Simulation summary

| Crystal | Space group | experiment | Method | Result |
|---|---|---|---|---|
| orthorhombic CsLuF4 | Fmmm | - | r2SCAN | crystal density 6.01 g/cm³; atomisation energy per atom 5.32 eV/atom |
| triclinic OsSi4As3P | P1 | - | r2SCAN | enthalpy of formation -0.23 eV/atom |
| orthorhombic CeTa3N5 | Cmcm | - | PBE | volume 11.8 Å^3/atom |
| orthorhombic Na2VBr4 | Cmmm | - | r2SCAN+U | volume 28.4 Å^3/atom |
| CsCl-type YRh | - | - | r2SCAN | elastic shear modulus 36.3 GPa; elastic modulus 99 GPa |
| monoclinic Ag3Mg8Al3S14 | P21 | - | HSE06, on the structure from HSEsol | HSE06 electronic dielectric constant 4.20 |
| tetragonal ScMnGa | P4/nmm | - | r2SCAN | total magnetic moment per atom 0.00 Bohr magnetons per atom |
| tetragonal KMgP | P4/nmm | - | PBE | volume 25.4 Å^3/atom |
| tetragonal Na2MgZnN2 | P-4m2 | - | r2SCAN | volume 12.9 Å^3/atom |
| Cs2TeO3 | P-3 | - | the RPA on formation and cohesion (on PBEsol's orbitals) | ACFDT-RPA formation energy -1.66 eV/atom; cohesive energy in the random-phase approximation 3.44 eV/atom |
| cubic CrF3 | Im-3 | - | r2SCAN+U | total magnetic moment per atom 0.00 Bohr magnetons per atom |
| cubic FeSi | Pm-3m | FeSi (P213): formation enthalpy = -76.9 kJ/mol (298 K) | the RPA on formation and cohesion (on PBEsol's orbitals) | ACFDT-RPA formation energy -0.28 eV/atom; cohesive energy in the random-phase approximation 4.50 eV/atom |
| tetragonal V4FeB2P | I4/mcm | - | r2SCAN | crystal density 6.16 g/cm³; formation energy with respect to competing phases 25 meV atom⁻¹; atomisation energy per atom 5.69 eV/atom; DOS at the Fermi level 0.59 per eV per atom |
| layered LiFeO2 | R-3m | - | HSE06 | computed E_g^dir 3.27 eV |
| cubic Mn3PtC | Pm-3m | - | r2SCAN | crystal density 9.69 g/cm³; atomisation energy per atom 4.94 eV/atom; DOS at the Fermi level 0.38 per eV per atom |
| triclinic AgFe2O4 | P-1 | - | r2SCAN | enthalpy of formation -1.16 eV/atom |
| trigonal Li2MgCl4 | P-3m1 | - | a learned potential, which relaxed it where DFT didn't | volume V from ML-potential-only geometry optimization 20.82 Å^3/atom; formation energy (MLIP relaxation, no DFT) -2.091 eV/atom; energy above the convex hull after relaxation with a machine-learned potential alone 85 meV atom⁻¹ |
| α-BaZr(PO4)2 | C2/m | - | r2SCAN | volume 15.0 Å^3/atom |
| B1 TlCl | - | density = 6.37 g/cm³ (NaCl structure); TlCl (Pm-3m): cohesive energy = 508 kJ/mol, or 2.63 eV per atom (heats of formation) | r2SCAN+rVV10 | crystal density 6.18 g/cm³; formation energy with respect to competing phases 38 meV atom⁻¹; atomisation energy per atom 3.01 eV/atom |
| CaPb2TeO6 | P21/c | - | r2SCAN | volume 14.2 Å^3/atom |
| Cs2LiYBi2 | P42/nmc | - | HSE06 | computed band-gap energy 1.85 eV |
| trigonal CdXe2Br2 | P-3m1 | - | r2SCAN+D4 | total magnetic moment per atom 0.00 Bohr magnetons per atom |
| orthorhombic La3IrO7 | Cmcm | - | r2SCAN+rVV10 | volume 14.3 Å^3/atom |
| tetragonal CrAsO4 | I41md | - | r2SCAN | crystal density 5.52 g/cm³; atomisation energy per atom 4.72 eV/atom |